Relaxed structures from a DFT study of these cases:
- an O vacancy with added N near the interface of monoclinic HfO2(001) on amorphous SiO2
- an O vacancy near the interface of monoclinic HfO2(001) on amorphous SiO2

They can include metastable forms and reference structures, such as a clean host or a free molecule. Learned potentials proposed many of the starting structures, and made any amorphous part.

A periodic cell (Hf50NO177Si39, charge +4, net moment 1 μB), relaxed in r2SCAN:
267
Lattice="11.4649 0 0 0.1224 11.5557 0 0 0 26.6217" pbc="T T T"
O 0.532 4.102 0.023
O 10.489 1.83 0.084
O 1.289 6.74 0.138
O 2.934 8.67 0.091
O 7.944 8.82 0.087
O 3.456 11.344 0.099
O 6.128 4.172 0.296
O 2.776 2.312 0.517
O 9.652 5.286 0.527
O 0.618 9.289 0.482
O 7.462 0.262 0.58
Hf 5.696 11.397 0.623
O 5.359 7.033 0.727
Hf 9.998 9.013 0.94
Hf 3.472 6.83 1.105
Hf 0.775 2.234 1.191
Hf 7.749 4.49 1.209
Hf 9.125 0.784 1.366
Hf 4.713 3.188 1.372
Hf 2.412 10.126 1.542
Hf 0.104 5.562 1.564
Hf 6.785 7.99 1.617
O 1.194 0.32 1.781
O 8.301 2.687 1.805
O 3.613 4.909 1.764
O 5.847 9.744 1.892
O 10.678 7.361 2.003
O 5.459 1.453 2.374
O 7.728 6.178 2.425
O 10.127 10.689 2.389
O 0.896 3.794 2.521
O 3.282 8.362 2.589
O 10.817 1.752 2.732
O 8.599 8.663 2.697
O 6.293 4.026 2.815
O 1.701 6.301 2.784
O 3.831 10.95 2.835
O 8.118 0.547 3.249
O 3.504 2.848 3.213
O 10.313 5.117 3.201
O 1.226 9.732 3.259
O 5.855 7.578 3.454
Hf 0.201 0.002 3.639
Hf 7.135 2.284 3.648
Hf 2.611 4.614 3.68
Hf 9.491 6.981 3.672
Hf 4.851 9.364 3.762
Hf 3.965 1.069 4.016
Hf 10.847 3.352 4.128
Hf 6.31 5.697 4.133
Hf 1.754 7.957 4.133
Hf 8.663 10.308 4.057
O 1.926 0.758 4.446
O 8.847 3.012 4.522
O 4.306 5.396 4.482
O 6.651 10.026 4.486
O 11.224 7.551 4.589
O 5.852 1.327 5.044
O 10.523 10.559 5.045
O 1.285 3.644 5.085
O 8.21 5.938 5.088
O 3.628 8.274 5.181
O 11.133 1.48 5.341
O 6.59 3.814 5.38
O 2.047 6.098 5.431
O 8.949 8.393 5.365
O 4.385 10.727 5.43
O 3.573 2.108 5.858
O 10.48 4.42 5.933
O 1.353 9.041 5.932
O 8.259 11.36 5.886
O 5.944 6.649 6.024
Hf 1.585 1.761 6.264
Hf 8.476 4.049 6.321
Hf 3.922 6.38 6.35
Hf 10.84 8.638 6.329
Hf 6.295 10.992 6.3
Hf 9.866 0.447 6.682
Hf 5.295 2.794 6.66
Hf 7.716 7.333 6.731
Hf 0.74 5.086 6.766
Hf 3.095 9.674 6.772
O 6.759 9.149 7.122
O 8.977 2.261 7.198
O 4.359 4.583 7.156
O 2.199 11.502 7.154
O 11.32 6.908 7.287
O 10.85 10.311 7.647
O 6.195 1.11 7.675
O 1.609 3.386 7.697
O 8.572 5.666 7.746
O 3.975 7.966 7.808
O 0.058 1.29 7.94
O 7.004 3.626 7.99
O 2.417 5.943 8.106
O 9.3 8.22 8.064
O 4.818 10.532 8.085
O 4.158 2.459 8.431
O 8.704 0.041 8.501
O 1.933 9.274 8.549
O 11.09 4.718 8.588
O 6.653 7.013 8.644
Hf 5.691 8.736 8.841
Hf 0.98 11.091 8.83
Hf 7.878 1.877 8.941
Hf 3.313 4.251 8.973
Hf 10.203 6.53 9.077
Hf 4.758 0.753 9.241
Hf 0.08 2.917 9.311
Hf 7.136 5.169 9.388
Hf 9.304 9.851 9.374
Hf 2.435 7.56 9.487
O 5.101 4.966 9.838
O 2.928 11.537 9.77
O 9.611 2.354 9.922
O 7.142 9.613 9.932
O 0.528 6.991 10.045
O 11.187 10.163 10.164
O 1.929 3.246 10.277
O 6.472 0.835 10.375
O 8.955 5.346 10.368
O 0.571 1.01 10.488
O 7.277 3.3 10.548
O 4.452 8.005 10.52
O 2.892 5.664 10.741
O 9.678 7.919 10.738
N 3.86 10.912 10.667
O 4.194 1.964 10.918
O 9.017 11.019 11.119
O 11.163 3.896 11.202
O 2.006 8.801 11.231
O 6.748 6.217 11.498
Hf 2.302 1.522 11.55
Hf 9.12 3.598 11.597
Hf 4.816 5.925 11.606
Hf 10.688 0.03 11.808
Hf 11.502 8.207 11.799
Hf 7.237 10.439 11.807
Hf 5.98 2.168 11.963
Hf 1.338 4.731 11.954
O 3.304 11.25 11.952
Hf 3.709 9.241 12.074
Hf 8.441 7.001 12.479
O 4.945 4.031 12.601
O 7.835 8.835 12.596
O 1.462 6.817 12.69
O 11.03 9.88 12.678
O 9.688 1.663 12.823
O 2.438 3.099 12.821
O 0.935 0.605 13.031
O 7.289 0.605 12.954
O 5.463 10.313 12.965
O 7.587 3.015 13.058
O 9.281 4.936 13.093
O 3.995 7.456 13.065
O 10.493 7.025 13.207
O 4.82 1.328 13.39
Si 3.7 3.743 13.646
O 0.369 4.703 13.64
Si 8.293 1.68 13.697
O 3.102 5.255 13.724
Si 2.658 6.796 13.771
Si 10.511 5.524 14.007
O 1.719 9.778 14.176
Si 5.241 11.483 14.166
O 8.149 6.911 14.429
Si 0.974 11.289 14.407
O 4.007 10.835 14.963
O 10.92 11.09 14.963
O 3.928 3.149 15.066
O 2.315 7.416 15.194
O 8.236 1.634 15.305
O 6.179 0.159 15.353
O 9.009 9.204 15.49
O 1.705 0.434 15.59
O 10.373 5.361 15.591
Si 1.642 8.842 15.568
Si 8.305 7.748 15.802
O 11.548 8.724 15.896
Si 10.392 9.883 15.959
Si 3.05 11.124 16.242
Si 6.906 1.298 16.251
O 6.83 7.907 16.393
O 6.03 2.658 16.451
Si 4.627 3.473 16.501
O 4.729 5.084 16.608
O 2.469 9.661 16.684
O 9.157 7.039 17.003
Si 10.308 5.911 17.127
O 3.612 0.362 17.439
O 10.298 10.484 17.428
O 0.265 6.572 17.523
O 3.56 2.974 17.585
O 4.611 7.628 17.566
O 7.22 0.699 17.705
Si 4.259 6.062 17.842
Si 6.091 8.291 17.767
O 6.258 9.882 17.887
O 2.692 5.912 18.118
O 10.037 4.774 18.273
Si 3.151 1.629 18.372
O 1.571 1.519 18.647
Si 7.052 11.011 18.738
Si 1.294 6.375 18.762
Si 10.112 10.591 19.031
O 5.123 5.541 19.104
O 6.678 7.657 19.148
O 8.51 10.585 19.32
O 10.74 0.375 19.512
O 1.483 7.75 19.571
O 4.039 1.638 19.696
Si 10.776 4.405 19.707
Si 0.443 1.443 19.826
O 0.689 5.255 19.753
O 10.846 9.347 19.77
O 11.153 2.857 19.885
O 6.026 11.325 19.941
Si 6.191 6.367 19.99
O 7.454 5.445 20.331
Si 0.811 8.932 20.421
O 1.87 10.168 20.43
Si 4.878 0.729 20.727
O 9.857 4.792 20.987
O 1.245 1.04 21.2
O 5.429 6.753 21.387
O 5.873 1.681 21.559
Si 8.38 4.988 21.571
Si 2.235 11.262 21.583
O 3.847 11.528 21.612
O 5.192 4.155 21.99
O 0.582 8.496 21.979
O 7.755 3.594 22.172
Si 6.261 2.992 22.377
Si 5.037 5.678 22.52
O 8.342 6.163 22.721
O 1.706 10.634 23.012
O 3.558 5.851 23.13
Si 0.766 9.332 23.344
O 5.997 5.828 23.819
O 6.069 2.526 23.934
Si 7.398 6.58 23.976
O 10.79 9.742 23.951
O 7.119 8.145 24.236
O 10.157 0.654 24.302
O 1.665 4.669 24.311
O 11.219 2.957 24.393
Si 3.167 5.132 24.512
O 1.401 8.411 24.535
O 8.289 10.398 24.485
O 3.527 1.48 24.587
O 10.674 5.481 24.733
Si 9.827 10.724 24.767
Si 4.816 2.46 24.908
O 4.124 3.931 25.009
Si 0.289 4.335 25.026
Si 11.092 1.582 25.18
O 8.108 6.021 25.346
Si 7.282 9.393 25.255
O 1.13 1.079 25.69
O 3.251 6.215 25.748
O 5.946 10.17 25.703
Si 9.664 6.192 25.764
Si 2.767 1.112 25.97
O 10.171 7.682 26.021
Si 1.456 8.27 26.122
O 5.212 1.833 26.377
O 9.988 10.74 26.402

A periodic cell (Hf50NO177Si39, charge +2, net moment 1 μB), relaxed in r2SCAN:
267
Lattice="11.4649 0 0 0.1224 11.5557 0 0 0 26.6217" pbc="T T T"
O 0.517 4.101 0.039
O 10.473 1.857 0.084
O 2.876 8.669 0.077
O 7.925 8.866 0.104
O 3.435 11.34 0.106
O 1.188 6.751 0.207
O 6.107 4.188 0.292
O 2.762 2.313 0.509
O 9.622 5.316 0.53
O 0.58 9.321 0.502
O 7.443 0.28 0.599
Hf 5.674 11.422 0.633
O 5.473 7.032 0.728
Hf 3.561 6.804 0.883
Hf 9.982 9.038 0.948
Hf 0.76 2.254 1.199
Hf 7.723 4.526 1.216
Hf 9.111 0.814 1.375
Hf 4.686 3.216 1.363
Hf 2.384 10.111 1.546
Hf 0.116 5.606 1.56
O 3.571 4.94 1.741
Hf 6.804 8.037 1.666
O 1.164 0.328 1.774
O 8.275 2.718 1.799
O 5.812 9.766 1.886
O 10.617 7.381 2.002
O 5.441 1.475 2.363
O 10.107 10.719 2.394
O 0.888 3.796 2.53
O 7.723 6.196 2.457
O 3.26 8.365 2.573
O 10.788 1.775 2.727
O 8.593 8.699 2.723
O 6.266 4.056 2.812
O 3.804 10.977 2.826
O 1.611 6.292 2.864
O 3.514 2.884 3.22
O 10.298 5.138 3.226
O 8.11 0.58 3.267
O 1.216 9.755 3.288
O 5.862 7.614 3.488
Hf 0.182 0.024 3.636
Hf 7.112 2.315 3.648
Hf 2.594 4.65 3.678
Hf 9.481 6.993 3.686
Hf 4.804 9.373 3.75
Hf 3.942 1.087 4.008
Hf 10.836 3.378 4.124
Hf 6.294 5.721 4.143
Hf 1.745 7.956 4.128
Hf 8.642 10.334 4.074
O 1.9 0.832 4.4
O 8.829 3.044 4.509
O 4.292 5.435 4.471
O 6.622 10.066 4.465
O 11.2 7.588 4.585
O 5.838 1.342 5.037
O 1.275 3.665 5.093
O 8.198 5.949 5.111
O 10.513 10.571 5.054
O 3.619 8.285 5.188
O 11.106 1.491 5.336
O 6.573 3.824 5.371
O 8.922 8.411 5.383
O 4.349 10.743 5.411
O 2.037 6.11 5.452
O 3.558 2.077 5.887
O 8.242 11.344 5.919
O 10.471 4.411 5.955
O 5.936 6.639 6.047
O 1.342 8.982 5.975
Hf 1.556 1.772 6.255
Hf 8.462 4.053 6.319
Hf 10.822 8.658 6.339
Hf 6.261 11.004 6.287
Hf 3.906 6.393 6.359
Hf 9.861 0.447 6.698
Hf 5.279 2.802 6.664
Hf 7.708 7.339 6.742
Hf 0.735 5.095 6.772
Hf 3.073 9.688 6.769
O 2.067 11.45 7.015
O 4.309 4.582 7.12
O 6.709 9.144 7.097
O 8.929 2.249 7.171
O 11.287 6.906 7.275
O 6.161 1.096 7.672
O 1.609 3.394 7.706
O 10.822 10.31 7.666
O 8.572 5.667 7.762
O 3.967 7.962 7.828
O 0.035 1.325 7.935
O 6.989 3.64 7.977
O 2.405 5.962 8.12
O 9.284 8.224 8.085
O 4.764 10.534 8.052
O 8.725 0.073 8.543
O 4.23 2.522 8.457
O 11.104 4.74 8.609
O 2.015 9.354 8.628
O 6.659 7.032 8.66
Hf 5.688 8.758 8.834
Hf 7.828 1.881 8.931
Hf 1.038 11.18 8.858
Hf 3.281 4.245 8.966
Hf 10.213 6.542 9.076
Hf 4.659 0.733 9.239
Hf 0.061 2.918 9.325
Hf 7.14 5.176 9.38
Hf 9.339 9.87 9.377
O 2.61 0.526 9.531
Hf 2.471 7.584 9.499
O 5.096 4.969 9.78
O 7.163 9.657 9.845
O 9.56 2.428 9.879
O 0.551 7.069 10
O 11.223 10.19 10.187
O 1.908 3.232 10.294
O 6.479 0.839 10.371
O 8.961 5.371 10.389
O 4.509 7.894 10.543
O 0.411 1.063 10.557
O 7.246 3.315 10.553
O 2.877 5.608 10.764
O 9.712 7.912 10.762
O 4.224 1.968 10.931
N 4.471 10.727 10.87
O 11.139 3.914 11.206
O 8.997 10.928 11.184
O 2.123 8.747 11.307
Hf 2.314 1.413 11.41
O 6.773 6.134 11.479
Hf 9.1 3.599 11.585
Hf 4.837 5.872 11.554
Hf 7.132 10.444 11.746
O 3.5 11.101 11.738
Hf 0.113 8.158 11.809
Hf 10.794 11.514 11.853
Hf 5.971 2.138 11.958
Hf 1.353 4.627 11.991
Hf 3.878 9.109 12.144
Hf 8.467 6.989 12.39
O 7.642 8.74 12.417
O 4.914 4.02 12.624
O 1.488 6.734 12.726
O 11.069 9.794 12.712
O 9.696 1.626 12.831
O 2.454 2.998 12.802
O 1.048 0.472 12.973
O 7.293 0.55 12.976
O 7.582 2.972 13.055
O 9.235 4.915 13.109
O 4.045 7.277 13.111
O 10.519 6.967 13.169
O 5.511 10.185 13.19
O 4.814 1.201 13.351
O 0.318 4.61 13.648
Si 8.296 1.642 13.689
Si 3.676 3.667 13.655
Si 2.673 6.686 13.815
O 2.993 5.121 13.896
Si 10.492 5.486 13.989
O 1.789 9.737 14.208
Si 5.258 11.436 14.248
O 8.202 6.963 14.376
Si 1.047 11.241 14.388
O 10.975 11.08 14.933
O 4.02 3.03 15.046
O 4.039 10.821 15.094
O 2.347 7.384 15.217
O 8.265 1.636 15.307
O 6.179 0.215 15.422
O 9.027 9.242 15.47
O 1.716 0.411 15.606
O 10.377 5.361 15.588
Si 1.665 8.804 15.585
Si 8.337 7.77 15.754
O 0.094 8.703 15.876
Si 10.427 9.886 15.932
Si 6.951 1.338 16.279
Si 3.031 11.101 16.314
O 6.861 7.914 16.358
O 6.097 2.71 16.513
Si 4.655 3.457 16.479
O 4.69 5.077 16.546
O 2.438 9.633 16.738
O 9.184 7.071 16.974
Si 10.32 5.926 17.113
O 10.331 10.482 17.409
O 3.557 0.329 17.538
O 0.282 6.574 17.526
O 4.645 7.622 17.533
O 3.586 2.96 17.566
O 7.266 0.719 17.73
Si 6.129 8.283 17.737
Si 4.276 6.057 17.797
O 6.301 9.874 17.878
O 2.716 5.932 18.127
O 10.039 4.797 18.273
Si 3.157 1.655 18.405
O 1.575 1.607 18.686
Si 7.076 11.014 18.732
Si 1.308 6.371 18.766
O 5.174 5.506 19.024
Si 10.136 10.59 19.012
O 6.709 7.63 19.113
O 8.536 10.583 19.314
O 10.763 0.379 19.489
O 1.477 7.732 19.601
O 4.061 1.682 19.719
Si 10.772 4.415 19.71
O 0.71 5.226 19.734
Si 0.439 1.462 19.848
O 10.865 9.35 19.761
O 11.111 2.858 19.917
Si 6.209 6.336 19.948
O 6.024 11.323 19.915
O 7.468 5.417 20.314
Si 0.816 8.929 20.441
O 1.882 10.16 20.441
Si 4.899 0.739 20.725
O 9.869 4.832 20.988
O 1.239 1.027 21.213
O 5.412 6.721 21.317
O 5.93 1.663 21.543
Si 8.385 5.001 21.578
Si 2.245 11.254 21.598
O 3.857 11.537 21.599
O 5.239 4.133 21.944
O 0.567 8.511 21.996
O 7.786 3.597 22.188
Si 6.291 2.978 22.38
Si 5.027 5.654 22.471
O 8.329 6.199 22.696
O 3.541 5.788 23.036
O 1.731 10.615 23.022
Si 0.752 9.338 23.376
O 5.992 5.844 23.76
O 6.067 2.487 23.919
O 10.779 9.811 23.931
Si 7.383 6.601 23.966
O 7.105 8.164 24.247
O 10.125 0.705 24.308
O 11.244 2.993 24.396
O 1.691 4.726 24.351
Si 3.217 5.187 24.511
O 8.277 10.414 24.481
O 3.522 1.431 24.585
O 1.325 8.402 24.573
O 10.678 5.504 24.75
Si 9.808 10.768 24.775
Si 4.796 2.442 24.889
O 4.116 3.896 24.927
Si 0.319 4.375 25.045
Si 11.081 1.622 25.183
O 8.104 6.019 25.312
Si 7.267 9.417 25.27
O 3.469 6.255 25.648
O 1.111 1.08 25.677
O 5.933 10.205 25.695
Si 9.652 6.216 25.765
Si 2.746 1.103 25.971
O 10.116 7.725 26.003
Si 1.377 8.232 26.171
O 5.197 1.844 26.369
O 9.968 10.778 26.403

A periodic cell (Hf50NO177Si39, charge +3), relaxed in r2SCAN:
267
Lattice="11.4649 0 0 0.1224 11.5557 0 0 0 26.6217" pbc="T T T"
O 0.525 4.106 0.035
O 10.477 1.862 0.079
O 2.886 8.671 0.078
O 7.93 8.868 0.101
O 3.441 11.343 0.122
O 1.204 6.755 0.213
O 6.096 4.191 0.3
O 2.765 2.318 0.505
O 9.622 5.318 0.534
O 0.589 9.323 0.498
O 7.448 0.289 0.58
Hf 5.683 11.419 0.602
O 5.488 7.035 0.719
Hf 3.575 6.803 0.855
Hf 9.988 9.039 0.935
Hf 0.762 2.262 1.192
Hf 7.717 4.536 1.214
Hf 9.112 0.822 1.36
Hf 4.675 3.213 1.354
Hf 2.386 10.108 1.548
Hf 0.115 5.613 1.552
Hf 6.801 8.053 1.662
O 1.173 0.335 1.785
O 8.27 2.727 1.801
O 3.569 4.951 1.75
O 5.8 9.778 1.89
O 10.62 7.389 2.011
O 5.433 1.483 2.369
O 10.103 10.727 2.39
O 0.879 3.804 2.527
O 7.719 6.205 2.464
O 3.255 8.366 2.585
O 10.786 1.78 2.726
O 8.591 8.704 2.721
O 6.263 4.065 2.821
O 1.592 6.294 2.885
O 3.786 10.971 2.868
O 8.095 0.581 3.246
O 3.487 2.879 3.208
O 10.284 5.142 3.224
O 1.198 9.75 3.281
O 5.849 7.616 3.486
Hf 0.181 0.025 3.624
Hf 7.105 2.316 3.636
Hf 2.589 4.656 3.672
Hf 9.475 6.995 3.679
Hf 4.798 9.373 3.762
Hf 3.936 1.099 4.007
Hf 10.826 3.387 4.114
Hf 6.285 5.728 4.142
Hf 1.741 7.963 4.127
Hf 8.64 10.343 4.053
O 1.896 0.815 4.427
O 8.816 3.043 4.52
O 4.285 5.431 4.494
O 6.619 10.065 4.476
O 11.194 7.584 4.603
O 5.827 1.349 5.047
O 1.259 3.675 5.091
O 8.185 5.955 5.123
O 10.501 10.578 5.051
O 3.61 8.288 5.208
O 11.1 1.501 5.336
O 6.556 3.832 5.391
O 8.911 8.418 5.389
O 2.031 6.122 5.469
O 4.359 10.737 5.467
O 3.546 2.113 5.875
O 8.232 11.388 5.879
O 10.455 4.429 5.951
O 1.335 9.024 5.972
O 5.925 6.665 6.054
Hf 1.55 1.781 6.249
Hf 8.448 4.061 6.315
Hf 10.818 8.662 6.331
Hf 6.276 11.019 6.28
Hf 3.902 6.404 6.365
Hf 9.848 0.458 6.673
Hf 5.264 2.804 6.668
Hf 7.699 7.349 6.744
Hf 0.716 5.111 6.76
Hf 3.066 9.688 6.793
O 6.714 9.178 7.137
O 2.106 11.482 7.082
O 8.925 2.262 7.185
O 4.308 4.59 7.154
O 11.293 6.931 7.303
O 6.119 1.097 7.694
O 1.583 3.413 7.703
O 10.798 10.326 7.667
O 8.558 5.674 7.778
O 0.024 1.322 7.931
O 3.963 7.969 7.862
O 6.974 3.632 8
O 2.392 5.977 8.132
O 9.265 8.225 8.086
O 4.719 10.528 8.185
O 8.655 0.059 8.479
O 4.156 2.491 8.462
O 11.066 4.75 8.599
O 1.956 9.33 8.625
O 6.638 7.031 8.677
Hf 7.804 1.866 8.915
Hf 5.71 8.777 8.865
Hf 0.999 11.166 8.859
Hf 3.264 4.263 8.959
Hf 10.196 6.553 9.087
Hf 4.623 0.75 9.283
Hf 11.464 2.933 9.285
Hf 9.322 9.888 9.345
Hf 7.153 5.19 9.392
Hf 2.452 7.592 9.499
O 2.592 0.374 9.697
O 5.086 4.941 9.809
O 9.523 2.404 9.876
O 7.144 9.655 9.939
O 0.556 7.016 10.057
O 11.211 10.165 10.188
O 1.844 3.264 10.278
O 6.4 0.911 10.426
O 8.957 5.383 10.436
O 0.354 1.081 10.532
O 7.248 3.37 10.574
O 4.471 7.974 10.611
O 9.715 7.91 10.749
O 2.865 5.638 10.761
O 4.098 2.014 10.956
N 4.257 10.854 11.06
O 9.01 11.052 11.055
O 11.098 3.899 11.192
O 2.083 8.814 11.333
Hf 2.177 1.529 11.422
Hf 4.811 5.967 11.518
O 6.75 6.153 11.471
Hf 9.099 3.491 11.632
Hf 5.862 2.392 11.847
Hf 11.539 8.153 11.819
Hf 1.275 4.695 11.95
Hf 7.298 10.399 11.898
Hf 10.767 11.507 11.857
O 3.499 11.228 11.979
Hf 3.768 9.107 12.271
Hf 8.485 6.896 12.377
O 7.799 8.696 12.486
O 4.835 4.145 12.657
O 11.018 9.785 12.722
O 2.423 3.093 12.809
O 1.49 6.747 12.772
O 9.8 1.657 12.871
O 1.043 0.482 12.955
O 7.577 2.627 12.976
O 10.511 6.854 13.109
O 4.01 7.266 13.149
O 5.546 10.143 13.13
O 5.221 1.139 13.246
O 9.179 4.796 13.16
O 7.812 0.023 13.381
O 0.297 4.566 13.623
Si 3.616 3.753 13.715
Si 8.415 1.457 13.78
Si 2.645 6.683 13.895
Si 10.454 5.406 14.004
O 2.943 5.143 14.132
O 1.809 9.753 14.187
Si 5.427 11.415 14.233
O 8.251 6.88 14.377
Si 1.05 11.262 14.382
O 4.055 10.948 14.932
O 10.988 11.096 14.932
O 4.08 2.958 14.99
O 2.361 7.433 15.268
O 8.304 1.689 15.386
O 9.096 9.182 15.425
O 6.223 0.172 15.502
O 1.74 0.445 15.571
O 10.398 5.308 15.6
Si 1.714 8.863 15.613
Si 8.383 7.73 15.737
Si 10.435 9.903 15.942
O 0.161 8.78 15.955
Si 3.111 11.177 16.232
Si 6.994 1.332 16.337
O 6.905 7.916 16.325
O 6.095 2.677 16.542
Si 4.663 3.428 16.459
O 4.701 5.048 16.502
O 2.574 9.702 16.684
O 9.218 7.04 16.967
Si 10.349 5.895 17.123
O 3.659 0.392 17.445
O 10.263 10.518 17.4
O 3.562 2.979 17.538
O 0.317 6.543 17.509
O 4.694 7.591 17.499
Si 6.176 8.256 17.719
O 7.292 0.713 17.787
Si 4.312 6.029 17.769
O 6.346 9.847 17.881
O 2.754 5.924 18.119
O 10.066 4.779 18.286
Si 3.192 1.654 18.38
O 1.617 1.531 18.668
Si 1.343 6.359 18.757
Si 7.096 10.986 18.763
O 5.224 5.465 18.978
Si 10.14 10.588 19.018
O 6.757 7.584 19.082
O 8.549 10.562 19.361
O 10.78 0.37 19.485
O 1.506 7.73 19.579
O 4.105 1.668 19.686
Si 10.811 4.401 19.718
O 0.741 5.227 19.737
O 10.898 9.34 19.72
Si 0.474 1.438 19.835
O 11.175 2.847 19.892
Si 6.247 6.295 19.919
O 6.022 11.275 19.929
O 7.502 5.383 20.308
Si 0.839 8.922 20.425
O 1.906 10.152 20.435
Si 4.917 0.726 20.719
O 9.902 4.795 21
O 1.259 1.017 21.209
O 5.429 6.688 21.276
O 5.958 1.646 21.526
Si 8.414 4.974 21.579
Si 2.263 11.246 21.595
O 3.87 11.545 21.598
O 5.257 4.111 21.933
O 0.575 8.508 21.98
O 7.806 3.578 22.198
Si 6.31 2.959 22.373
Si 5.043 5.636 22.444
O 8.353 6.179 22.692
O 3.557 5.774 23.013
O 1.746 10.605 23.018
Si 0.762 9.33 23.364
O 6.002 5.841 23.737
O 6.07 2.465 23.911
O 10.79 9.805 23.927
Si 7.397 6.588 23.951
O 7.126 8.152 24.237
O 10.134 0.703 24.303
O 1.699 4.736 24.344
O 11.261 2.992 24.392
Si 3.23 5.182 24.488
O 8.287 10.41 24.476
O 3.524 1.419 24.585
O 1.332 8.394 24.567
O 10.683 5.501 24.751
Si 9.819 10.765 24.765
Si 4.799 2.432 24.877
O 4.121 3.887 24.915
Si 0.33 4.376 25.037
Si 11.089 1.621 25.176
O 8.105 6.009 25.31
Si 7.28 9.406 25.255
O 3.486 6.248 25.631
O 1.114 1.076 25.686
O 5.941 10.192 25.683
Si 9.652 6.209 25.762
Si 2.749 1.101 25.972
O 10.121 7.717 26.008
Si 1.386 8.234 26.165
O 5.198 1.842 26.366
O 9.974 10.778 26.397
